First-principles data

(11$\bar{2}$0)-oriented ordered In$_{0.5}$Ga$_{0.5}$As$_{0.5}$Sb$_{0.5}$ surface in P3m1, 4.3 Å thick film by PBEsol => theoretical direct band gap 1.414 eV
MnS in R-3m, As substituting for S, 1 in 14 by PBE => a 3.644 Å, c 8.811 Å, average distance from the dopant site to its 6 nearest neighbors 2.572 Å, change in average atomic volume 0.042 %
Mn2SbPSe6 in R3, sheet, 2 layers by PBEsol => near-Fermi-level density of states (DOS, window half-width ≈ 0.2 eV) 0.350 states/eV per atom, spin polarisation of the electronic states near the Fermi level 99.48 %, maximum site-projected spin moment 4.066 μ_B
strontiofluorite (strontium difluoride), (111)-oriented surface, 13.2 Å thick film by PBEsol => ionisation energy 7.8 eV; vs experiment: SrF2 (Fm-3m): ionisation energy 10.96 eV (printed as work function, counted from valence band top)
Zn2STe in R3m, In substituting for Zn (next to 3 S and 1 Te), 1 in 14 by PBEsol => energy of substitution 0.8 eV
MoN$_3$TaW in R3, +0.75% biaxial strain in the (0001) plane by PBE => a 5.068 Å, c 8.577 Å
(110)-oriented OPaS surface in F$\bar{4}$3m, 10.5 Å thick film by PBEsol => near-Fermi-level density of states (DOS, window half-width ≈ 0.2 eV) 1.964 states/eV per atom
(110)-oriented B1 caesium chloride surface, 9.8 Å thick film by r2SCAN+rVV10 => EA 0.8 eV
AlIn$_2$P$_3$ in P$\bar{3}$m1 by PBE => cell volume per atom 20 Å³/atom
V4GaS8 in F-43m, (001) surface, 4.9 Å film by r2SCAN (remark: doubtful: it includes the strain energy of another functional's geometry) => surface energy σ 0.4 J m-2
Mo3WSi8 in Immm, (010) surface, 7.9 Å film by CHGNet 0.3.0 (machine-learned potential) => surface energy σ 0.6 J m-2
NbO$_8$Ti$_2$V in P1, Pb on the Ti site (Pb$_{\mathrm{Ti}}$) (site 2 of 2), substituted fraction x = 1/6 by HSE06 => theoretical occupied-unoccupied gap 1.446 eV, total magnetization of the cell 4 μ_B, maximum site-projected spin moment 1.294 μ_B
ordered Cs$_{0.5}$K$_{0.5}$TlF$_3$ in F$\bar{4}$3m by LAK (remark: doubtful: it includes the strain energy of another functional's geometry) => ΔE$_{mix}$ vs. Fm$\bar{3}$m CsTlF$_3$ and Fm$\bar{3}$m KTlF$_3$ 0.493 meV per atom
CNTiW in P3m1, Zr on the Ti site (ZrTi), Zr doping level: 11.1% by r2SCAN (remark: doubtful) => total magnetization of the cell 5.122 μ_B
(010)-oriented ordered MgS$_{0.5}$Te$_{0.5}$ surface in Cm, 4.3 Å thick film by PBE => surface energy σ 0.3 J m-2
B2 ruthenium monosilicide, neutral Si-on-Ru antisite (SiRu), 32-atom simulation cell by PBE (remark: doubtful) => near-Fermi-level density of states (DOS, window half-width ≈ 0.4 eV) 0.267 states/eV per atom
FeB4 in Pnnm by MACE-MPA-0 (machine-learned potential) => E$_f$ -0.2 eV atom⁻¹
α-stannous oxide in P4/nmm, 2D slab, 1L by PBE+D3(BJ) => EA 2.4 eV; vs experiment: SnO (P4/nmm): electron affinity 3.8 eV (printed film about 4 nm thick, UPS)
HfSTe, vanadium on the Hf site in a sheet, +2% in-plane biaxial strain, 8.33% V doping by HSEsol (remark: doubtful: the k-mesh, or the interpolation on it, may be too coarse) => EA 5.2 eV
CN$_2$Zr$_3$ in P$\bar{3}$m1, neutral Zr vacancy (VZr) (next to 3 C and 3 N), 24-atom simulation cell by PBE => near-Fermi-level density of states (DOS, window half-width ≈ 0.4 eV) 0.183 states/eV per atom
Al$_2$BInP$_4$ in P3m1, neutral Al vacancy (VAl) (site 1 of 2), 32-atom simulation cell by r2SCAN => mean outward relaxation of the nearest neighbours around the defect -0.138 Å, maximum host-atom displacement 0.281 Å
AgPb, (110) thin film, roughly 13 angstroms thick by PBE => near-Fermi-level density of states (DOS, window half-width ≈ 0.2 eV) 0.410 states/eV per atom
BiMnSbTe$_4$ in R3m, 2D slab, 1L by r2SCAN => ionisation energy 4.7 eV
Ge$_4$HfSi$_4$Ti$_2$V in C222 by PET-MAD-S 1.6 (machine-learned potential) => E$_f$ -0.4 eV atom⁻¹
ordered Ge$_{1.5}$Si$_{1.5}$N$_4$ in Cc, In on the Ge site (InGe) (site 1 of 3), substituted fraction x = 1/6 by PBE (remark: doubtful) => total magnetization of the cell 0.500 μ_B, maximum site-projected spin moment 0.131 μ_B
(11$\bar{2}$0)-oriented Al$_2$NP surface in P3m1, 7.0 Å thick film by PBE+D3(BJ) => theoretical direct band gap 1.532 eV
(001)-oriented LN surface in C2/c, 19.6 Å thick film by WC => ionisation energy 5.9 eV
CoMoSi in F$\bar{4}$3m by PBEsol => cell volume per atom 14 Å³/atom
(11$\bar{2}$0)-oriented Al$_3$As$_2$P surface in P3m1, 10.0 Å thick film by PBE => EA 4.6 eV
(11$\bar{2}$0)-oriented ordered InP$_{0.5}$As$_{0.5}$ surface in R$\bar{3}$m, 7.8 Å thick film by PBEsol => work function Φ 4.8 eV
Cd3ZnS2Se2 in Cm, (010) surface, 6.2 Å film by PBEsol => ionisation energy 6.0 eV
zinc blende ZnO, neutral H interstitial (H$_{\mathrm{i}}$), O-rich environment, 32 atoms per supercell by PBE+D3 (remark: doubtful: it includes the strain energy of another functional's geometry) => formation energy E$_f$ 0.8 eV